Computed values

Calculations on one impact of a neutral 50 eV Ar atom on fluorinated (1̄11) facet of m-HfO₂ carrying 18.3 F per nm² (75° off-normal incidence, trajectory 0.66 Å from F sitting 1.8 Å above the top and 1.29 Å from F sitting 1.0 Å above the top, 0 K substrate, depths referenced to the uppermost host atom, positive downward, negative above it) with r²SCAN molecular dynamics (remark: one trajectory, not a mean) yield a ΔE_pot at 0.8 fs of -0.01 eV, a ΔE_pot at 5 fs of 0.03 eV, a ΔE_pot at 9.2 fs of 0.14 eV, a ΔE_pot at 13.4 fs of 0.25 eV, a ΔE_pot at 17.6 fs of 0.20 eV and a ΔE_pot at 21.8 fs of 0.10 eV.
With HSE06 on r²SCAN geometries, we obtain for an O atom (bonded to 3 In; 3.27 Å from the defect) at an O vacancy (charge +2; the missing O was bonded to 2 In and 2 Zn; nearest metals Zn at 2.2 Å, In at 2.3 Å, In at 2.5 Å, Zn at 2.5 Å and In at 3.4 Å) in amorphous In-Ga-Zn-O (In:Ga:Zn = 10:1:1) (remark: such values missed their lab check; a learned potential made the glass) a ¹⁷O quadrupole coupling constant (C_Q) of 5.07 MHz.
Calculations on the reaction SiH2Cl2* → SiH2Cl* + Cl* on Si-terminated IrSi(011) (axes b < a < c) precovered with 4.4 PF3 per nm² (1.57 nm² of surface per periodic cell) with harmonic transition-state theory on optB88-vdW//rev-vdW-DF2 (remark: the same calculation in rev-vdW-DF2 missed its lab check on clean surfaces' barriers) yield a log10 of the forward rate constant in s⁻¹ at 200 °C of -0.4, a log10 of the forward rate constant in s⁻¹ at 300 °C of 1.5, a log10 of the forward rate constant in s⁻¹ at 400 °C of 2.9, a common logarithm of the rate constant of the back reaction in s⁻¹ per site, at 300 °C and unit coverages of 0.0 and a log10 of the reactive sticking coefficient at 300 °C, neglecting site blocking by the layer of -10.6.
Calculations on one NO molecule in bond-switch-generated a-SiO₂ of normal density (energetically preferred site in one glass model, centered 3.2 Å from the nearest atom of the unperturbed network, closest approach O–O at 3.16 Å) with r²SCAN on r²SCAN+rVV10 geometries (remark: not checked against measurements; the glass is a bond-switching model; the search can miss sites where the gas takes an electron or reacts) yield a dissolution energy (referenced to the free gas, negative if favorable) of -0.12 eV.
With r2SCAN meta-GGA, we obtain for an interface-adjacent O vacancy for o-Hf₀.₅Zr₀.₅O₂(100) on a-Al₂O₃ (1.3 Å into the amorphous Al2O3 from interface 1, at a site bonded to 3 Al, Fermi level at the VBM of orthorhombic Hf0.5Zr0.5O2, against O2 molecules) (remark: one site in one model; not checked against measurements) a formation energy (q = +1) of 4.11 eV and a formation energy (q = 0) of 6.76 eV.
Calculations on platinum at an interstitial site (Ptᵢ) in cubic ZnS with G0W0@r²SCAN + r²SCAN relaxation energies (remark: a lower state may be missing; spin-orbit coupling matters here, and is left out; less sure for a partly filled d or f shell; the host's gap may be too narrow; not converged with the cell's size; not checked against measurements) yield an E(2+/+) - E_VBM of 0.53 eV and an E(+/0) - E_VBM of 1.08 eV.
With r2SCAN meta-GGA, we obtain for Sb on W's site in WC (space group P-6m2) (remark: not checked against measurements) a defect formation energy of dissolved Sb, chemical potentials fixed by bulk Sb and bulk W of 6.38 eV.
Calculations on an O atom (bonded to 1 Ga and 2 Zn; 2.41 Å from the defect) at interstitial H (charge -1; as H on metal; nearest metals Zn at 1.6 Å, Zn at 1.7 Å, Zn at 2.8 Å, Ga at 3.0 Å and Zn at 3.1 Å) in amorphous Ga-Zn oxide (Ga:Zn = 2:1) with r2SCAN meta-GGA (remark: not checked against measurements; a learned potential made the glass; usually not the lowest form at this charge; without the cell's charged background, about 0.2 eV higher per unit of positive charge; with the core hole its sign may differ) yield an initial-state contribution to the O 1s binding energy shift from the average over O atoms in the defect-free film of -0.26 eV and an O 1s binding energy shift in the initial-state approximation, relative to the same atom without the defect of -0.25 eV.
Calculations on the vacancy–nitrogen complex (Va_Al–Nᵢ) in Al₃V (space group I4/mmm) (vacant Al 2b site, D0_22 (TiAl3-type) lattice) with RPBE (remark: not checked against measurements) yield a formation energy relative to the most stable N site in the extreme Al-rich limit, where a native defect has zero formation energy of 1.41 eV, a formation energy relative to the most stable N site in the extreme V-rich limit, where a native defect has zero formation energy of 0.00 eV and a formation energy relative to the most stable N site, at the midpoint of the chemical potential range of 0.35 eV.
With optB88-vdW//rev-vdW-DF2, we obtain for H elimination from adsorbed SiH₃Cl to adsorbed SiH₂Cl on Si-terminated PtSi(011) (lattice axes b < a < c) carrying 6.3 Cl/nm² (1.58 nm² of surface per periodic cell) (remark: the same calculation in rev-vdW-DF2 missed its lab check on clean surfaces' barriers) an Ea from the adsorbed reactant of 0.79 eV and an ETS relative to the gas-phase reactant of 0.43 eV.
With binary-encounter-Bethe (BEB) theory on G0W0 levels//ωB97X-D3(BJ), we obtain for gaseous BiCl (name: bismuth monochloride) (remark: not checked against measurements) a peak position of the electron-impact ionization cross section of 54 eV.
With r2SCAN meta-GGA, we obtain for Y on Al's site at the threading screw (c-type) dislocation in AlN (space group P6₃mc) (b = [0001], u = [0001], lowest-energy core of those found, linear defect density 1/(10.0 Å)) (remark: not checked against measurements) a 0/-1 charge-state transition energy at the dislocation core, referenced to the bulk valence band edge of 2.86 eV.
Calculations on Re at an W site in a-Ta₄₀W₃₅Si₂₅ (mean of the per-site values) with r2SCAN meta-GGA (remark: not checked against measurements; a learned potential made the glass; only 2 sites gave a value; sites were chosen for an easy hop of the host's atom) yield a solute–vacancy binding energy for an adjacent W vacancy (positive = attraction) of 0.06 eV, a hopping barrier to a neighbouring vacant W site of 1.55 eV and a vacancy-hop activation energy relative to W self-diffusion (migration barrier difference minus binding energy) of -0.06 eV.
With HISS, we obtain for N on C's site with added H near the interface of nitrided SiO2 on the polar faces of 4H-SiC (1.4 Å into 4H-SiC from interface 1, Si face (0001) of 4H-SiC against nitrided SiO₂) (remark: one site in one model; shallow levels aren't counted; its depth differs with its charge) an equilibrium defect charge at EF − EV = 0, referenced to the 4H-SiC valence band of 2 e and a q(EF = EC), 4H-SiC of -1 e.
With HSE06 hybrid DFT, we obtain for interstitial O near the interface of amorphous HfO2 on amorphous InGa3Zn2O8 (3.4 Å into the amorphous HfO2 from interface 2, bonded to 2 Hf + 1 O at charge +2, bonded to 3 Hf at charge -2, Fermi level at the VBM of amorphous InGa3Zn2O8, against O2 molecules) (remark: one site in one model; not converged with the cell's size; not checked against measurements) a formation energy (q = +2) of -1.22 eV.
Calculations on the tantalum–lanthanum complex (Ta_Zr–La_Zr) in m-ZrO₂ (charge +1, spin 1/2, about C1 symmetry, nucleus: Zr with 7 O at 2.01 to 2.38 Å, 2.22 Å from the atom with the most spin) with PBEsol on HSE06 geometries (remark: hardly checked against measurements for such a metal; a lower, rearranged state exists; the isotropic part is numerically unsure by about 3 MHz; the isotropic part lacks core polarization) yield a ⁹¹Zr isotropic hyperfine coupling constant of 4.25 MHz.
Calculations on Pt on Ga's site in luzonite Ga3AlAs4 (space group P-43m) (an ordered alloy) with HSE06 hybrid DFT (remark: spin-orbit coupling matters here, and is left out; less sure for a partly filled d or f shell) yield an E(+/0) - E_VBM of 0.29 eV, an E_CBM - E(+/0) of 1.38 eV, an E(0/-) - E_VBM of 0.80 eV, an E_CBM - E(0/-) of 0.87 eV, an E(-/2-) - E_VBM of 1.30 eV and an E_CBM - E(-/2-) of 0.38 eV.
Calculations on hafnium at a substitutional site (Hf_W) in W (space group Pm3̄n) (lowest-energy inequivalent site) with RPBE on r²SCAN geometries (remark: not checked against measurements) yield a solution energy of Hf relative to bulk Hf of 0.16 eV.
With r2SCAN meta-GGA, we obtain for the 8 Ga atoms in amorphous In-Ga-Zn-O (In:Ga:Zn = 5:1:3) (pristine structure from quench run 6) (remark: not checked against measurements; a learned potential made the glass) a mean initial-state Ga 1s BE shift of the 4 atoms with 4 O nearest neighbors (vs. the overall Ga mean) of 0.10 eV and a mean initial-state Ga 1s BE shift of the 3 atoms with 5 O nearest neighbors (vs. the overall Ga mean) of -0.07 eV.
With r2SCAN meta-GGA, we obtain for the recoil ejection of H from the surface of hydroxylated α-Al₂O₃ (0001) slab with 15.3 bridging OH per square nanometre (hydrogen at the very top of the slab, attached through 1 H–O bond, recoiling perpendicularly outward, 0 K, 1.37 nm² cell) an interatomic distance in the H–O bond to the surface before momentum transfer of 0.96 Å, an initial Bader charge of the H recoil atom of 0.64 e and an average Bader charge on the bonded O neighbours prior to recoil of -1.47 e.
Calculations on a Zn atom (bonded to 4 O at 1.97 to 2.03 Å; 1.9 Å from the defect's centre; 4.1 Å into the amorphous InGaZnO4 from the interface) at an O vacancy (charge +2; 3.9 Å into the amorphous InGaZnO4 from the interface) in a stack of bilayer of a-Al₂O₃ on top of a-InGaZnO₄ with PBEsol ΔSCF on HSE06 geometries (remark: atoms' shifts narrowly missed their lab check; one small model of the interface; includes a wider rearrangement of the stack; an unsure alignment) yield a Zn 2p BE shift vs. the same atom without the defect of 0.12 eV, a Zn 2p core-level shift in the initial-state approximation, with respect to the same atom in the absence of the defect of 0.14 eV and a final-state (screening) contribution to the Zn 2p binding energy shift relative to the same atom in the defect-free structure of -0.02 eV.
With r²SCAN-D4/SMD//B3LYP-D4, we obtain for Si–Si oxidation in SiF₃–Si(OH)₃ (Si cluster model) by CH3COOOH(aq) (multistep oxidation in 1 M etchant with 3 extra explicit solvent waters) (remark: this method missed its lab check; the change with temperature is unreliable) a log10 of the per-bond transition state theory rate in s⁻¹ at 80 °C in 1 M etchant of 9.1.
With r²SCAN+rVV10, we obtain for a surface Ta atom (bonded to 5 N, and to F of the adsorbate; 0.7 Å below the adsorbate-free surface's top heavy atom) beside intact adsorbed hexafluorobutadiene on adsorbate-free cubic-phase TaN(100) with structural distortion (areal coverage of 0.65 per square nanometer) (remark: the thin slab distorts; the surface is metastable, as it has a lower form; at best metastable, as a reacted form is lower) a smallest bonded Ta–N distance of 2.14 Å, a longest Ta-N bond distance of 2.28 Å and an interatomic distance of the Ta-F bond (substrate to adsorbate) of 2.45 Å.
With DD-r²SCAN, we obtain for Al on Si's site next to Pt on Si's site in diamond cubic Si (space group Fd-3m) (net spin 0 μB at charge +1 and 1 μB at charge 0) (remark: the carrier changes its orbital on the way; from an extrapolated curve; such barriers missed their lab check, and real ones can be far lower) an Eb,p (classical, CC diagram, q = 0 before capture) of 0.16 eV.
With r²SCAN-D4//ωB97X-D3(BJ), we obtain for the reactant complex of the gas-phase abstraction Cu(iPr-amd) + O → Cu(CH3CH(CH3)NC(CH3)NC(CH3)CH3) + OH (triplet; iPr-amd: N,N'-diisopropylacetamidinate) (remark: not checked against measurements) an enthalpy change from the free reactants at 298 K of -326.4 kJ/mol.
Calculations on fluorine at an interstitial site (Fᵢ) in orthorhombic SrBi₂Ta₂O₉ (space group Cmc2₁) with r²SCAN with HSE06 band edges (remark: a lower state may be missing; the guest may have taken a host atom's site; a further charge may be stable) yield a highest stable charge state of 4 e.
Calculations on the protonolysis reaction Ta(CH₃O)(CH₃)₃Cl(g) + CH₃OH(g) → Ta(CH₃O)₂(CH₃)₃(g) + HCl(g) with PBE0-D3(BJ)//ωB97X-D3(BJ) (remark: the same calculation in ωB97M-V missed its lab check on transition metals' reaction enthalpies) yield an enthalpy change of the reaction at 298 K of 7.9 kJ/mol.
With r²SCAN with HSE06 band edges, we obtain for a vanadium-for-aluminum substitution in YAl₃N₄ (space group Cm) (ordered alloy, Wyckoff position 2a, coordinated by 4 N at an average distance of 1.95 Å) (remark: less sure for a partly filled d or f shell; a charge may not be stable; the host's gap may be too narrow; this method missed its lab check) an E(0/-) - E_VBM of 3.61 eV and an E_CBM - E(0/-) of 0.10 eV.
Calculations on a Ga atom (bonded to 3 N at 1.95 to 2.00 Å; 1.9 Å from the defect's centre; 0.9 Å into the GaN from the interface at the Ga face (0001) of GaN) at an N vacancy (charge 0; spin moment 1 μB; 1.6 Å into the GaN from the interface at the Ga face (0001) of GaN) in a stack of pseudomorphic Al0.25Ga0.75N on GaN(0001) with HSE06 hybrid DFT (remark: one small model of the interface; the alloy is an ordered stand-in) yield a ground-state IAO charge of Ga of 0.62 e.
Calculations on Co on W's site beside an adatom of H in free-standing monolayer 2H-WSe2 with r²SCAN+rVV10 yield a lowest-energy charge state for a mid-gap Fermi level of 0.00 e.
Calculations on an adsorbed Co monomer at a type-B step (triangular microfacet) on Ru(0001) with transition-state theory on RPBE with PBEsol's prefactor (remark: the same calculation in r2SCAN+rVV10 missed its lab check on barriers) yield a ledge-diffusion hop rate per path along the step bottom at 25 °C of 45000 s⁻¹, a ledge-diffusion hop rate per path along the step bottom at 100 °C of 1.5e+06 s⁻¹, a ledge-diffusion hop rate per path along the step bottom at 250 °C of 8.6e+07 s⁻¹ and a ledge-diffusion hop rate per path along the step bottom at 400 °C of 8.1e+08 s⁻¹.
With PBEsol on r²SCAN geometries, we obtain for V migration by the vacancy mechanism in Nb4N3 (space group I4/mmm) (on Nb's site, paired with a vacancy of Nb) (remark: the same calculation in r2SCAN missed its lab check) an activation energy for diffusion with a frozen-in vacancy concentration of 3.19 eV.